Computed values

## orthorhombic Ba<sub>2</sub>MgAsSb (space group Cmc2<sub>1</sub>, No. 36)
DFT-PBEsol results
v<sub>t</sub> (polycrystal): 1.927 km/s
elastic Debye temperature θ<sub>D</sub>: 197.0 K

## monoclinic wolframite-type copper tungstate, Zn<sub>W</sub>, 1 out of 4
DFT-PBEsol results
remark: not the ground state; doubtful: two programs disagree under PBEsol
energy of substitution: 7.55 eV

## rhombohedral Co<sub>3</sub>Al<sub>3</sub>Si (space group R-3m, No. 166)
BLYP results
density of states within about 0.4 eV of the Fermi energy: 0.573 states/eV per atom
spin polarization near the Fermi level: -1.37 %
highest spin magnetic moment among all atomic sites: 0.231 μB

## VMo5 (space group Cmmm), (100) surface, 8.8 Å film
DFT-r2SCAN results
surface energy: 3.01 J/m2

## (11-20)-oriented rhombohedral Pb<sub>3</sub>SnS<sub>3</sub>Se surface (space group R3m, No. 160), 4.2 Å thick film
DFT-r2SCAN results
valence band maximum below the vacuum level: 4.82 eV

## rhombohedral Cs<sub>2</sub>K<sub>2</sub>HgAs<sub>2</sub> (space group R-3m, No. 166), V<sub>As</sub> (q = 0), 28-atom supercell, referenced to the pure elements
BLYP results
remark: doubtful: it includes the strain energy of another functional's geometry
E<sub>form</sub>: 2.58 eV

## orthorhombic Hf<sub>2</sub>ZrPd<sub>4</sub>Si<sub>4</sub> (space group Immm, No. 71)
DFT-PBEsol results
bulk elastic modulus: 183 GPa

## monoclinic Fe<sub>3</sub>WB<sub>4</sub> (space group Pc, No. 7)
DFT-r2SCAN results
density of states within about 0.4 eV of the Fermi energy: 0.457 states/eV per atom
spin polarization near the Fermi level: -22.16 %
highest spin magnetic moment among all atomic sites: 2.252 μB
excess enthalpy over a mechanical mixture of I41/amd WB and I41/amd FeB: 59.79 meV per atom

## trigonal Zr<sub>2</sub>Pt<sub>3</sub>Se<sub>10</sub> (space group P-3m1, No. 164), Cl<sub>Se</sub> (site 4 of 5), 1 out of 30
r²SCAN+D3(BJ) results
unit cell dimension a: 3.728 Å
unit-cell edge length c: 28.52 Å
average nearest-neighbor distance at the 3-coordinate dopant site: 2.709 Å
relative change in volume per atom: 0.113 %

## (010)-oriented monoclinic FeCo<sub>3</sub>Pt surface (space group P2<sub>1</sub>/m, No. 11), 7.2 Å thick film
DFT-PBEsol results
workfunction: 4.88 eV

## (100)-oriented orthorhombic BaMgSnAs<sub>2</sub> surface (space group Cmc2<sub>1</sub>, No. 36), 4.5 Å thick film
DFT-PBEsol results
valence band maximum below the vacuum level: 3.55 eV

## rhombohedral ZnAlAsS (space group R3m, No. 160)
DFT-r2SCAN results
unit cell dimension a: 3.932 Å
unit-cell edge length c: 19.07 Å

## ZrCl (space group P-3m1), sheet, 2 layers
r²SCAN+SOC results
density of states within about 0.2 eV of the Fermi energy: 0.541 states/eV per atom

## orthorhombic magnesium tin nitride (MgSnN<sub>2</sub>) (space group Pna2<sub>1</sub>, No. 33), (100) surface plane, 14.8 Å thick film
MS2 results
remark: doubtful: it includes the strain energy of another functional's geometry
surface energy: 1.77 J/m2

## trigonal CsKNaP (space group P-3m1, No. 164)
PBEsol+D3(BJ) results
remark: doubtful: it includes the strain energy of another functional's geometry
E<sub>form</sub>: -0.32 eV atom⁻¹

## Ga2PbBr6 (space group R3), neutral Cu interstitial, 36-atom cell, from the pure elements
HSE06+D3(BJ) results
remark: doubtful: it includes the strain energy of another functional's geometry
E<sub>form</sub>: 2.45 eV

## (101)-oriented tetragonal NbNi<sub>2</sub>Zn<sub>3</sub> surface (space group P4/mmm, No. 123), 10.9 Å thick film
DFT-HSE06 results
workfunction: 4.36 eV

## orthorhombic tungsten diphosphide (WP<sub>2</sub>) (space group Cmc2<sub>1</sub>, No. 36), Pb<sub>W</sub>, 1 out of 12
DFT-r2SCAN results
unit cell dimension a: 3.243 Å
b-axis lattice constant: 11.27 Å
unit-cell edge length c: 5.029 Å
average nearest-neighbor distance at the 7-coordinate dopant site: 2.741 Å
relative change in volume per atom: 3.545 %

## orthorhombic BaSrCd<sub>2</sub>Hg<sub>2</sub> (space group Imm2, No. 44)
rMS-RPBEl results
density of states within about 0.4 eV of the Fermi energy: 0.659 states/eV per atom

## monoclinic InGa<sub>2</sub>Te<sub>2</sub>Se (space group Cm, No. 8), two-dimensional structure, 1L
rev-vdW-DF2 results
valence band maximum below the vacuum level: 5.24 eV

## orthorhombic Ni<sub>2</sub>PtAg<sub>5</sub> (space group Cmmm, No. 65)
SevenNet-l3i5 (machine-learned potential) results
v<sub>t</sub> (polycrystal): 1.917 km/s
elastic Debye temperature θ<sub>D</sub>: 255.7 K

## orthorhombic Y<sub>3</sub>O<sub>4</sub>Cl (space group Cmcm, No. 63), N<sub>O</sub> (site 1 of 3), 1 out of 16
DD-RSH-CAM results
calculated largest gap near E<sub>F</sub>: 4.473 eV
calculated E<sub>LUMO</sub> − E<sub>HOMO</sub>: 4.473 eV
net spin magnetic moment per cell: 1 μB
highest spin magnetic moment among all atomic sites: 0.754 μB

## monoclinic Ru<sub>8</sub>Al<sub>15</sub>Sb (space group C2, No. 5)
DFT-HSE06 results
remark: doubtful: the moment doesn't fit the electron count, so bands are partly filled on this k-mesh
calculated largest gap near E<sub>F</sub>: 0.264 eV
calculated E<sub>LUMO</sub> − E<sub>HOMO</sub>: 0.000 eV
highest spin magnetic moment among all atomic sites: 0.279 μB

## (11-20)-oriented trigonal NaCuBrI surface (space group P3m1, No. 156), 6.5 Å thick film
DFT-PBEsol results
valence band maximum below the vacuum level: 5.37 eV

## trigonal Na<sub>4</sub>SeS<sub>3</sub> (space group P3m1, No. 156)
DFT-PBEsol results
effective mass of electrons: 0.42 m_0

## (010)-oriented monoclinic Sr<sub>3</sub>Au<sub>4</sub>Al<sub>2</sub> surface (space group C2/m, No. 12), 4.6 Å thick film
DFT-PBEsol results
density of states within about 0.2 eV of the Fermi energy: 0.595 states/eV per atom

## (101)-oriented tetragonal Rb<sub>2</sub>TeAt<sub>6</sub> surface (space group I4/m, No. 87), 20.2 Å thick film
MS1 results
remark: doubtful: it includes the strain energy of another functional's geometry
surface energy: 0.05 J/m2

## Pb5CdSe6 (space group C2/m), (010) surface, 12.8 Å film
DFT-PBEsol results
valence band maximum below the vacuum level: 4.62 eV

## Rh2NiZn3 (space group P-3m1)
DFT-r2SCAN results
calculated band gap: 0.00 eV

## TiWCoPt (space group Pmmm), Pb substituting for Pt, 1 in 8
TM results
density of states within about 0.4 eV of the Fermi energy: 0.864 states/eV per atom

## monoclinic La<sub>3</sub>NPSb (space group P2<sub>1</sub>/m, No. 11)
DFT-HSE06 results
calculated E<sub>LUMO</sub> − E<sub>HOMO</sub>: 0.000 eV

## Cu<sub>4</sub>Al, (110)-oriented film, around 12 Å thick, {210} surface in the parent cubic setting
optPBE-vdW results
calculated band gap: 0.00 eV